Within DFT (r2SCAN), CuZnF5 (P21/c) is found to have an elastic shear modulus of 21.5 GPa, a Young's modulus of elasticity of 57.2 GPa, a Poisson coefficient of 0.33, a crystal density of 4.61 g/cm3, a B of 50.0 GPa and an elastic anisotropy index Aᵁ of 4.8.

hexagonal W₂TeS₃ (P6̄m2, hexagonal) was studied in r²SCAN+rVV10 shifted to the HSE06 gap, where its n(0) equals 3.66, its ε_inf equals 13.4, its 589 nm refractive index equals 3.86, its long-wavelength birefringence equals 0.851, its 589 nm birefringence equals 0.714 and its direct absorption onset at α = 1 μm⁻¹ equals 1.10 eV.

Within DFT (r2SCAN), RbO2H2F (P-421m) is found to have a conduction-band effective mass parallel to the ab plane of 4.7 m_0 and a me* along c of 0.48 m_0.

Within DFT (r2SCAN), orthorhombic Ga₉Rh₂Sr₃ (Immm, orthorhombic) is found to have an intraband plasma frequency of 3.33 eV, an RMS Fermi velocity of 4.98 ×10⁵ m/s, a ρλ of 24.0 ×10⁻¹⁶ Ω m², a lowest Drude plasma frequency of 2.36 eV, a maximum plasma frequency of 4.12 eV and a ρλ product along the best axis of 16.3 ×10⁻¹⁶ Ω m².

Within DFT (r2SCAN), orthorhombic GaAgY (Imm2, orthorhombic) is found to have a first-neighbor distance r(Ag–Ga) of 2.63 Å, a first-neighbor distance r(Y–Ga) of 3.07 Å and a first-neighbor distance r(Y–Ag) of 3.11 Å.

triclinic Cs₂NiN₄O₁₂ (P1̄, triclinic) was studied in r²SCAN+U, where its electron DOS effective mass equals 18 m_0, its effective DOS Nc (T = 300 K) equals 2e+21 cm^-3, its energy separation to the next conduction band of the same spin equals 0.00 eV, its energy distance to the bottom of the conduction band of opposite spin equals 0.01 eV, its m*_DOS,h equals 9.6 m_0 and its 300 K effective density of valence-band states NV equals 7.5e+20 cm^-3.

triclinic CoNa₃O₃ (P1̄, triclinic) was studied in hybrid DFT (HSE06), where its calculated bandgap equals 3.49 eV.

FePd6Au (P4/mmm) was studied in DFT (r2SCAN), where its reflectivity at 450 nm equals 64 %, its reflectivity at 550 nm equals 69 %, its reflectivity at 633 nm equals 70 % and its reflectivity at 650 nm equals 70 %.